{"formula": "TaCo6Si6", "sg": "P6/mmm, No. 191", "xc": "PBEsol", "V/N [Å3/atom]": 11.4}